Q: What does DFT (r2SCAN) give for Ta-doped β-Ga2O3 (C2/m, 8.33% of Ga sites substituted, 3.2×10²¹ cm⁻³) (periodic array of neutral dopants, site beside 6 O, at the undoped r2SCAN lattice, site symmetry m, no spin-orbit coupling) (remark: not checked against measurements; dopant states pin the Fermi level, so the carrier count is an estimate)?
A: The Ē_d,maj − EV of the lowest Ta d level in the CB is 3.71 eV, the Ed,min − EV for the lowest majority-spin Ta d level in the conduction band is 3.32 eV, the top of the lowest Ta d level in the majority-spin channel of the conduction band above the valence band maximum is 3.86 eV, the occupancy f of the lowest Ta-d level in the CB (majority spin) is 100 % and the share on Ta of the lowest majority-spin Ta d level in the conduction band is 75 %.